Q: What does HSE06 give for Cr incorporated on the Ga sublattice (Cr_Ga) in hexagonal gallium mononitride (charge 0, spin 3/2, about C1 symmetry, nucleus: Ga with 4 N at 1.94 to 1.95 Å, 3.21 Å from the atom with the most spin)?
A: The quadrupole coupling eQVzz/h of ⁶⁹Ga is -2.12 MHz, the field-gradient asymmetry η is 0.79, the net spin on the atom (in its Voronoi cell) is 0.012 electrons, the net s spin on the atom (in its PAW sphere) is 0.005 electrons, the net p spin on the atom (in its PAW sphere) is 0.006 electrons and the net d spin on the atom (in its PAW sphere) is 0.002 electrons.

Task: estimate the DD-PBE0 on HSE06 geometries result for Mn incorporated on the Ga sublattice (Mn_Ga) in indium gallium zinc oxide (InGaZnO₄) (#10) (Ga and Zn ordered in rows, charge 0, spin 2, about Cs symmetry, nucleus: Ga with 5 O at 1.87 to 2.18 Å, 3.33 Å from the atom with the most spin, mean of 2 alike).
Answer: quadrupole coupling eQVzz/h of ⁶⁹Ga 12.0 MHz and net spin on the atom (in its Voronoi cell) 0.005 electrons

Task: estimate the DD-PBE0 on HSE06 geometries result for a C interstitial (Cᵢ) in beta-gallium sesquioxide (#12) (charge +3, spin 1/2, about Cs symmetry, nucleus: Ga with 6 O at 1.92 to 2.10 Å, 4.59 Å from the atom with the most spin) (remark: this charge is never the stable one).
Answer: quadrupole coupling eQVzz/h of ⁶⁹Ga 14.6 MHz and net spin on the atom (in its Voronoi cell) 0.002 electrons